Simulation summary

Compound & Symmetry & Method & Result \\
\hline
Y$_3$Ag$_2$Au & P$\bar{3}$m1, No. 164 & r2SCAN & closest Y–Ag contact distance 3.08 Å; closest Y–Au contact distance 3.11 Å \\
Rh$_2$SiSb & Pmn2$_1$, No. 31 & r2SCAN & closest Rh–Si contact distance 2.43 Å; closest Rh–Sb contact distance 2.57 Å \\
tetragonal tungsten bronze Sr$_3$Nb$_5$O$_{15}$ & - & r2SCAN & closest Nb–O contact distance 1.96 Å; closest Sr–O contact distance 2.69 Å \\
ordered Ba$_{0.5}$Ca$_{0.5}$N$_2$ & C2, No. 5 & r2SCAN & nearest-neighbour spacing d(N–N) 1.24 Å; closest Ca–N contact distance 2.35 Å; closest Ba–N contact distance 2.62 Å \\
Na$_2$CaHgSb$_2$ & Pmc2$_1$, No. 26 & r2SCAN+rVV10 & closest Hg–Sb contact distance 2.86 Å; closest Na–Sb contact distance 3.07 Å; closest Ca–Sb contact distance 3.17 Å \\
HfNb2Mo3 & P4/mmm & r2SCAN & closest Nb–Mo contact distance 2.76 Å; closest Hf–Mo contact distance 2.87 Å \\
Sr$_3$Pd$_3$Ga$_8$ & Immm, No. 71 & r2SCAN & closest Pd–Ga contact distance 2.56 Å; closest Sr–Pd contact distance 3.14 Å; closest Sr–Ga contact distance 3.20 Å \\
Sr$_2$PdAg$_2$ & C2/m, No. 12 & r2SCAN & closest Pd–Ag contact distance 2.73 Å; closest Sr–Ag contact distance 3.19 Å; closest Sr–Pd contact distance 3.21 Å \\
NbIrSi & P21/m & r2SCAN & closest Ir–Si contact distance 2.38 Å; closest Nb–Si contact distance 2.64 Å \\
Sc$_6$NbTe$_2$ & P$\bar{6}$2m, No. 189 & r2SCAN & closest Sc–Nb contact distance 2.75 Å; closest Sc–Te contact distance 3.00 Å \\
K$_2$ErBiSe$_4$ & P2/m, No. 10 & r2SCAN+rVV10 & closest Er–Se contact distance 2.86 Å; closest Bi–Se contact distance 2.94 Å; closest K–Se contact distance 3.24 Å \\
Sr$_3$InAs$_3$ & Pnma, No. 62 & r2SCAN+rVV10 & closest In–As contact distance 2.69 Å; closest Sr–As contact distance 3.08 Å \\
Y$_3$CAs & Cmcm, No. 63 & r2SCAN & closest Y–C contact distance 2.48 Å; closest Y–As contact distance 2.92 Å \\
C29H29NO8S2 & P1 & r2SCAN+rVV10 & closest C–H contact distance 1.08 Å; closest C–O contact distance 1.21 Å; nearest-neighbour spacing d(C–C) 1.38 Å; closest O–S contact distance 1.43 Å; closest C–N contact distance 1.44 Å \\
Ca$_2$Pt$_4$Zn$_3$ & Cmce, No. 64 & r2SCAN & closest Pt–Zn contact distance 2.54 Å; closest Ca–Pt contact distance 2.95 Å \\
Hf$_4$SiAs & P4/mcc, No. 124 & r2SCAN & nearest-neighbour spacing d(As–As) 2.65 Å; nearest-neighbour spacing d(Si–Si) 2.65 Å; closest Hf–Si contact distance 2.76 Å \\